DFT results

Formula	Symmetry	Case	Theory	Remark	Result
hexagonal close-packed Ti	-	Ga at a substitutional site	DFT (r2SCAN)	the same calculation in PBEsol missed its lab check	minimum principal component of the elastic dipole tensor (positive = expansive) -3.3 eV; second-largest principal component of the elastic dipole tensor (positive if the defect expands the lattice) -3.3 eV; highest principal component of the elastic dipole tensor, P_max (positive for expansion of the host) -1.9 eV
Si-I	-	Cl at an interstitial site, global-minimum configuration found for each charge state	DD-r²SCAN	-	minimum principal component of the elastic dipole tensor, charge state +1, Fermi level at the valence band maximum (positive for expansion) 5.1 eV; middle eigenvalue of the elastic dipole tensor, charge state +1, E_F at the valence band maximum (positive for lattice expansion) 6.4 eV; maximum principal elastic dipole, charge +1, E_F − E_VBM = 0 (positive for expansion) 27.2 eV
hexagonal La2O3	-	defect pair of an O self-interstitial and an O self-interstitial, global-minimum configuration found for each charge state	hybrid DFT (HSE06)	not checked against measurements	minimum principal component of the elastic dipole tensor, charge state -2, Fermi level at the valence band maximum (positive for expansion) 13.5 eV; middle eigenvalue of the elastic dipole tensor, charge state -2, E_F at the valence band maximum (positive for lattice expansion) 21.5 eV; maximum principal elastic dipole, charge -2, E_F − E_VBM = 0 (positive for expansion) 25.3 eV
w-AlN	-	Ge atom occupying a N lattice site, global-minimum configuration found for each charge state	DFT (r2SCAN)	not checked against measurements	minimum principal component of the elastic dipole tensor, charge state +1, Fermi level at the valence band maximum (positive for expansion) 17.8 eV; middle eigenvalue of the elastic dipole tensor, charge state +1, E_F at the valence band maximum (positive for lattice expansion) 23.1 eV; maximum principal elastic dipole, charge +1, E_F − E_VBM = 0 (positive for expansion) 26.6 eV
m-HfO2	-	Ru at an interstitial site, global-minimum configuration found for each charge state	hybrid DFT (HSE06)	the spin is unsure; the supercell may bias an open shell's anisotropy; not checked against measurements	minimum principal component of the elastic dipole tensor, charge state +2, Fermi level at the valence band maximum (positive for expansion) 5.1 eV; middle eigenvalue of the elastic dipole tensor, charge state +2, E_F at the valence band maximum (positive for lattice expansion) 14.0 eV; maximum principal elastic dipole, charge +2, E_F − E_VBM = 0 (positive for expansion) 19.0 eV
zinc blende SiC	-	Mg atom occupying a Si lattice site, global-minimum configuration found for each charge state	hybrid DFT (HSE06)	not checked against measurements	algebraically smallest eigenvalue of P_ij, the elastic dipole tensor, in the 0 charge state (positive if the crystal expands) 8.7 eV; P_2 (q = 0), elastic dipole tensor eigenvalue with P_1 ≤ P_2 ≤ P_3 (positive for expansion) 9.2 eV; largest eigenvalue of the defect force-dipole tensor at charge 0 (positive when the defect expands the lattice) 14.9 eV
zinc blende BN	-	Cr atom occupying a B lattice site, global-minimum configuration found for each charge state	DD-r²SCAN	not checked against measurements	minimum principal component of the elastic dipole tensor, charge state -1, Fermi level at the valence band maximum (positive for expansion) 26.3 eV; middle eigenvalue of the elastic dipole tensor, charge state -1, E_F at the valence band maximum (positive for lattice expansion) 32.8 eV; maximum principal elastic dipole, charge -1, E_F − E_VBM = 0 (positive for expansion) 32.8 eV
m-ZrO2	-	defect pair of H at an interstitial site and a F atom occupying an O lattice site, global-minimum configuration found for each charge state	DD-r²SCAN	the pair may not be bound; not checked against measurements	minimum principal component of the elastic dipole tensor, charge state +2, Fermi level at the valence band maximum (positive for expansion) -5.6 eV; middle eigenvalue of the elastic dipole tensor, charge state +2, E_F at the valence band maximum (positive for lattice expansion) 1.3 eV; maximum principal elastic dipole, charge +2, E_F − E_VBM = 0 (positive for expansion) 8.7 eV
wurtzite GaN	-	Ag atom occupying a Ga lattice site, global-minimum configuration found for each charge state	DD-r²SCAN	not checked against measurements	algebraically smallest eigenvalue of P_ij, the elastic dipole tensor, in the 0 charge state (positive if the crystal expands) 8.1 eV; P_2 (q = 0), elastic dipole tensor eigenvalue with P_1 ≤ P_2 ≤ P_3 (positive for expansion) 8.1 eV; largest eigenvalue of the defect force-dipole tensor at charge 0 (positive when the defect expands the lattice) 12.9 eV
B3 AlAs	-	defect pair of H at an interstitial site and H at an interstitial site, global-minimum configuration found for each charge state	DD-r²SCAN	not checked against measurements	algebraically smallest eigenvalue of P_ij, the elastic dipole tensor, in the 0 charge state (positive if the crystal expands) 1.8 eV; P_2 (q = 0), elastic dipole tensor eigenvalue with P_1 ≤ P_2 ≤ P_3 (positive for expansion) 2.7 eV; largest eigenvalue of the defect force-dipole tensor at charge 0 (positive when the defect expands the lattice) 2.7 eV
beta-Si3N4	-	Ir atom occupying a Si lattice site, global-minimum configuration found for each charge state	DFT (r2SCAN)	the spin is unsure; the supercell may bias an open shell's anisotropy; not checked against measurements	minimum principal component of the elastic dipole tensor, charge state -1, Fermi level at the valence band maximum (positive for expansion) 2.6 eV; middle eigenvalue of the elastic dipole tensor, charge state -1, E_F at the valence band maximum (positive for lattice expansion) 18.3 eV; maximum principal elastic dipole, charge -1, E_F − E_VBM = 0 (positive for expansion) 22.7 eV
wurtzite ZnO	P63mc	Cu on Zn's site next to a vacancy of O, in its lowest form at each charge	HSEsol	not checked against measurements	minimum principal component of the elastic dipole tensor, charge state +1, Fermi level at the valence band maximum (positive for expansion) 8.4 eV; middle eigenvalue of the elastic dipole tensor, charge state +1, E_F at the valence band maximum (positive for lattice expansion) 10.7 eV; maximum principal elastic dipole, charge +1, E_F − E_VBM = 0 (positive for expansion) 12.4 eV